First-principles data

PBEsol+DMFT predicts that ZrNiSi [I4/mmm, #139] has a largest lasting moment of a d shell in the paramagnet of 0.105 μB, a largest instantaneous moment of a d shell of 1.015 μB and a mass enhancement of the quasiparticles of 1.220. GGA-PBEsol predicts that the (010) face of Rb2HOCl [P21/m, #11] (thickness t = 4.4 Å) has an ionization potential of 4.60 eV. MS-PBEl predicts that the (110) face of RhPtGe [F-43m, #216] (thickness t = 10.1 Å) (remark: doubtful: it includes the strain energy of another functional's geometry) has a surface energy of 1.70 J/m². r²SCAN+rVV10 gives Ge substituting for O (site 2 of 5) in β-MgMoO4 [C2/m] (1 in 32) a net spin moment of the cell of 2 μB.